Computed values

| Formula | Method | Remark | Result |
|---|---|---|---|
| lone Ta ad-atom directly on TiC(100), with no layer in between | rev-vdW-DF2 | the same calculation in r2SCAN+rVV10 missed its lab check on barriers | adatom migration barrier for hopping in the most favourable direction 1.037 eV |
| Zr_1 on Au(100) | DFT-PBEsol | the same calculation in r2SCAN+rVV10 missed its lab check on barriers; the adatom is metastable, as it's lower once it enters or rearranges the surface | adatom migration barrier for hopping in the most favourable direction 1.401 eV; Ea (exchange mechanism, adatom with surface atom) 0.087 eV |
| isolated Co adatom on Cu(111) whose top layer contains W at a fraction of 1/4 | r²SCAN+rVV10 | not checked against measurements; the adatom is metastable, as it's lower once it enters or rearranges the surface; it may sink or react before it hops; functionals disagree on its spin; the added element's arrangement is assumed | adatom migration barrier for hopping in the most favourable direction 0.395 eV; Ea (exchange mechanism, adatom with surface atom) 0.583 eV |
| a single Re adatom on monolayer 1T-SnS2 | DFT-PBEsol | the same calculation in r2SCAN+rVV10 missed its lab check on barriers; the adatom is metastable, as it's lower once it enters or rearranges the surface; it may sink or react before it hops | adatom migration barrier for hopping in the most favourable direction 2.240 eV |
| In single adatom on wurtzite-structure ZnO (10-10), no adsorbates | DFT-PBEsol | the same calculation in r2SCAN+rVV10 missed its lab check on barriers | adatom migration barrier for hopping in the most favourable direction 0.332 eV; hopping diffusion barrier E_hop along the next-easiest direction after the easiest 1.099 eV |
| a single Hf adatom on Ta(100) | RPBE | the same calculation in r2SCAN+rVV10 missed its lab check on barriers | adatom migration barrier for hopping in the most favourable direction 0.578 eV |
| a single Pt adatom on Ni(111) under 1.5% of biaxial compression | RPBE | not checked against measurements | adatom migration barrier for hopping in the most favourable direction 0.075 eV |
| a single Mg adatom on monolayer MoSe2 | HSE06//r²SCAN+rVV10 | the same calculation in r2SCAN+rVV10 missed its lab check on barriers | adatom migration barrier for hopping in the most favourable direction 0.039 eV |
| a single F adatom on Ag(100) | RPBE | the same calculation in r2SCAN+rVV10 missed its lab check on barriers | adatom migration barrier for hopping in the most favourable direction 0.070 eV |
| lone Ir adatom on 3% biaxially compressed Pt(111) | r²SCAN+rVV10 | not checked against measurements | adatom migration barrier for hopping in the most favourable direction 0.178 eV |